DFT results

## BeTlBr3 (space group #12)
LDA results
direction-averaged hole mass mh (harmonic mean): 1.616 m_0